Simulation summary

amorphous 1:3:2 indium-gallium-zinc oxide, interstitial H (charge -1) / r2SCAN meta-GGA (remark: not checked against measurements; a learned potential made the glass; with the core hole its sign may differ; some sites aren't minima in HSE06; some sites include a lasting rearrangement of the glass; most sites probably have a lower form) / site-to-site 1σ variation in the initial-state O 1s CLS for 31 sites, each an average over O within 4 Å of the defect, relative to the same atoms without the defect 0.09 eV
InGaZnO4 (amorphous, surface OH: 6.9 nm⁻²), band of the Hf-O stretch of O bonded to Hf and two Zn (mixed with the symmetric Zn-O stretch of O bonded to Hf and two Zn; one mode per cell) at the reacting site before the step O-HfCl3* + H2O → O-HfCl2(OH)* + HCl (earlier: HfCl4 binds at O-H and loses Cl as HCl), computational cell 1.2 nm² in area / r2SCAN+rVV10 (remark: one small patch, and a learned potential made the glass; other bonds also changed, which the equation doesn't show) / avg. bond length (stretching bonds) 1.923 Å / longitudinal Cartesian force constant between the bonded atoms 20.8 eV/Å² / portion of the band attributable to the stated motion 73 %
bare hexagonal La2O3(0001), etch step *La + *OH + HBr(g) → *La-Br + H2O(g) (HBr turning OH into H2O; once the site has reacted with 1 HBr), 1.20 nm² cell / rev-vdW-DF2//r2SCAN+rVV10 (remark: not checked against measurements) / E(separated products) − E(separated reactants) -0.56 eV
the reaction Rh(EtCp)(chd)* + O* → Rh(chd)* + cyclo[C(CH2CH3)(O)CHCHCHCH]* on Rh(111) precovered with 7.6 O per nm², 1.57 nm² cell, chd: 1,3-cyclohexadiene / harmonic transition-state theory on RPBE//rev-vdW-DF2 (remark: the layer rearranges into a lower form than its reference; includes a transfer of charge that depends on the cell, and is probably overstated; the layer has a lower arrangement that the search missed; the layer rearranges into a higher form than its reference, and a lower one may exist; the search may have missed a lower arrangement of the layer; the path may rise further; only an estimate, as no saddle converged; may be too fast, as any rise to the separated fragments isn't counted) / log10 of the forward rate constant in s⁻¹ at 200 °C, per site at unit coverages -23.5 / log10 of the forward rate constant in s⁻¹ at 300 °C, per site at unit coverages -17.3 / log10 of the forward rate constant in s⁻¹ at 400 °C, per site at unit coverages -12.9
m-HfO2, interstitial H atom next to Hf-site Sn (H_i–Sn_Hf), M_tot = 0 μ_B at q = -1, M_tot = 1 μ_B at q = -2, metastable state at q = -1 / HSE06 hybrid DFT (remark: one charge is never the lowest (negative U); the pair isn't bound at some charges; such energies were too low in their lab check) / vertical photoionization energy for electron emission from charge state -2 2.21 eV
(10-10) face of β-Si3N4, initially adsorbate-free, following HBr uptake of 2.3 molecules/nm², periodic surface cell, 1.32 nm² in area / r2SCAN+rVV10 (remark: a rebuilt layer, which a real surface needn't reach) / mean Bader charge of added Br bonded to 1 Si -0.73 e / mean Br-Si bond length for added Br bonded to 1 Si 2.210 Å
w-AlN, missing Al atom next to Al-site Be (VAl–BeAl), charge -1, spin 3/2, about Cs symmetry, nucleus: Al with 4 N at 1.85 to 1.90 Å, 3.79 Å from the atom with the most spin, mean of 2 alike / DD-PBE0 on HSE06 geometries (remark: a state with opposed spins is lower; the ground state is unsure) / e²qQ/h of ²⁷Al -3.47 MHz / net spin within the atom's Voronoi cell 0.000 electrons
amorphous In-Ga-Zn oxide (In:Ga:Zn = 2:1:3), O atom (neighbours Zn at 1.94 Å (which has 5 O), Zn at 2.01 Å (4 O), In at 2.21 Å (6 O), In at 2.21 Å (5 O); 3.73 Å from the defect) at an O vacancy (charge 0; the missing O was bonded to 1 Ga and 3 Zn; nearest metals Ga at 1.6 Å, Zn at 1.7 Å, Zn at 1.9 Å, Zn at 2.4 Å and Zn at 3.4 Å) / LAK on r2SCAN geometries (remark: such values missed their lab check; a learned potential made the glass; the sign means little, as η is near 1) / ¹⁷O quadrupole coupling C_Q (eQV_zz/h) 1.95 MHz / electric-field-gradient (EFG) asymmetry η 0.91
(110) facet of MgF2, ligand transfer F* + AlCl(CH3)2 → Cl* + AlF(CH3)2, which hands Cl to a top Mg atom (originally bonded to 5 F), periodic surface cell, 1.58 nm² in area / r2SCAN+rVV10 (remark: this method missed its lab check on barriers; no saddle was found; the ligand ends on another atom) / activation energy from the adsorbed state 2.10 eV
Ru (P63/mmc), (0001) cleavage through a layer of substitutional Al on Ru sites, Al on the relaxed fracture surface, cleaved across a 2.13 Å interplanar gap, 15.79 Al atoms/nm² in the plane (1 per primitive planar cell), neutral supercell / r2SCAN meta-GGA / net Bader charge of aluminum 0.94 e / nearest Al–Ru separation 2.624 Å / height h_Al above the highest host surface atom 2.11 Å
BCl(CH3)2 + HCl → BCl2CH3 + CH4 (gas-phase protonolysis) / transition-state theory with Eckart tunneling on ωB97M-V//ωB97X-D3(BJ) (remark: this method missed its lab check on rates) / high-pressure-limit log₁₀(reaction efficiency per collision) at 100 °C -19.5 / high-pressure-limit log₁₀(reaction efficiency per collision) at 200 °C -16.4 / high-pressure-limit log₁₀(reaction efficiency per collision) at 300 °C -14.2 / high-pressure-limit log₁₀(reaction efficiency per collision) at 400 °C -12.7
Ga-Zn-O in the amorphous phase (Ga:Zn at. ratio 1:5), O atom (bonded to 4 Zn; 3.19 Å from the defect) at an O vacancy holding one H (charge +1; as H on metal; the missing O was bonded to 4 Zn; nearest metals Zn at 1.6 Å, Zn at 2.0 Å, Zn at 2.1 Å, Zn at 2.9 Å and Zn at 3.5 Å) / LAK on r2SCAN geometries (remark: such values missed their lab check; a learned potential made the glass) / ¹⁷O quadrupole coupling C_Q (eQV_zz/h) -1.63 MHz
aqueous conversion of [Mn(C2H3O2)(H2O)5]²⁺ (octahedral, quintet, ligand bound by 1 carboxyl O) to [Mn(C2H4O2)(OH)(H2O)4]²⁺ (octahedral, quintet, ligand bound by 1 carboxyl O, protonated at carboxyl O), balanced by liquid water; ligand, in any protonation state: acetate / r2SCAN-D4/SMD//B3LYP-D4 with no outer waters (remark: not checked against measurements) / standard Gibbs free energy change at 25 °C -10.1 kJ/mol
thermal ALD of ZrSi2 on Si-terminated ZrSi2(021) (axes c < a < b) from Zr(N(CH3)2)3Cp, then SiH3Cl, doses: 10 Pa for 2 s then 100 Pa for 10 s, with 5 s purges / a mean-field microkinetic model on RPBE//rev-vdW-DF2 (worse than guessing on published processes) (remark: this model missed its lab check; the model has no sink for the precursor's carbon, so any that stays limits growth; no growth of ZrSi2; that may be false, as this functional puts deposition too far uphill) / net Si gain per ALD cycle at a substrate temperature of 400 °C 0.00 atoms/nm² / net Zr gain per ALD cycle at a substrate temperature of 400 °C 0.00 atoms/nm²
diamond(001)-(2×1):H, reaction Cl(g) + H* → HCl(g) (abstraction by a radical) at a surface C atom, slab model with a 1.01 nm² lateral cell / r2SCAN+rVV10 (remark: not checked against measurements) / reactant adsorption energy (negative if bound) -0.89 eV / energy of reaction between isolated reactants and isolated products -0.03 eV
In1 P1 (F-43m), Ga_In at the P core of the 30° Shockley partial dislocation, Burgers vector 1/6⟨112⟩, line along ⟨110⟩, glide plane (111), core structure: glide set, with its core atoms paired along the line, one defect per 16.7 Å of line / r2SCAN meta-GGA / nearest-neighbour distance of Ga in the bulk, charge state 0 2.40 Å / q_Löwdin(Ga), bulk, defect charge 0 0.15 e / V_rel in bulk (charge state 0) -12.1 Å³
the aqueous cleavage of the Si-O bond of Si(OH)2F-OSi(OH)3 (a cluster model of SiO2) by water, 6 further explicit waters, in pure water, associative path / r2SCAN-D4/SMD//B3LYP-D4 (remark: this method missed its lab check) / Gibbs energy ΔG of the post-reactive complex relative to the reactants at infinite separation (25 °C) 2.1 kJ/mol
NiCl2(10-14) with one added NiCl2 unit, reaction Ni* + Cl* + C2H6(g) → Ni(C2H5)* + HCl(g) at the added Ni atom (originally bonded to 4 Cl), 1.44 nm² cell / ωB97M-V//r2SCAN+rVV10 (remark: not checked against measurements) / ΔE_uptake of the ligand 1.71 eV
clean MgO(100) slab, Al atom (bonded to O and 2 C, and to O of the surface) of intact adsorbed AlMe2(OiPr), surface coverage 0.71 nm⁻² / PBEsol ΔSCF on r2SCAN+rVV10 geometries (remark: not checked against measurements) / ΔEb(Al 2p3/2) relative to the Al site with bonds to O and 2 C in an isolated Me2Al(OiPr) molecule -2.18 eV
hydroxylated α-Al2O3(0001), with 15.3 bridging OH per nm², then modified (OH replaced by Br: 0.7 per nm²), recoil ejection of Br from the surface, momentum imparted along the outward normal to the topmost atom, Br, held to the surface by 1 Br-Al bond, 1.37 nm² surface cell at 0 K / RPBE on r2SCAN geometries (remark: not checked against measurements) / energy required to fully detach neutral Br without re-optimisation of any atomic positions 4.23 eV
Co substituting for Al at the Σ3 (112)[1-10] symmetric tilt grain boundary in L12 Al3Sc, one solute atom per 1.64 nm² / DFT (PBEsol) (remark: not checked against measurements) / minimum segregation energy over all sites, relative to a substitutional site in bulk Al3Sc (negative if bound) -0.36 eV
Ru2Al3 (I4/mmm), Sc on Ru's site, rich limits set by the pure elements or spontaneous vacancies, ignoring other compounds / optB86b-vdW on r2SCAN geometries (remark: not checked against measurements) / defect formation energy of dissolved Sc, Ru-rich chemical potentials, bulk Sc reference 1.19 eV / defect formation energy of dissolved Sc, Al-rich chemical potentials, bulk Sc reference -0.48 eV
bulk FeCl2 crystal (C2/m), etch reaction FeCl2(s) + 2 CH4(g) → Fe(CH3)2(g) + 2 HCl(g) / HSE06-D3(BJ)//r2SCAN+rVV10 (remark: only r2SCAN+rVV10 has a lab check's verdict) / total reaction energy per atom removed 6.45 eV
clean, OH-free siloxane surface of α-quartz SiO2(0001), reaction ZrCl4 → ZrCl3* + Cl* (dissociative adsorption), simulation box cross-sectional area: 1.44 nm2 / rev-vdW-DF2//r2SCAN+rVV10 (remark: not checked against measurements; another bond may react more easily; may be largely strain) / relative energy of the product (non-interacting reactants taken as zero) 3.33 eV